Computed values

According to DFT-r2SCAN, Ta2TlRb3S2Br10 (Pmm2) (remark: doubtful: the cell and its end members may not have kept one structure) has a mixing energy relative to Tl2TaSBr5 and Rb2TaSBr5 in the I4mm structure of 0.724 meV/atom.